Computed values

formula	symmetry	system	method	D(E) averaged from about 0.2 eV below to about 0.2 eV above EF [states/eV per atom]
ZrGeSb	P4/nmm	(101)-oriented surface, 3.5 Å film	PBEsol	0.781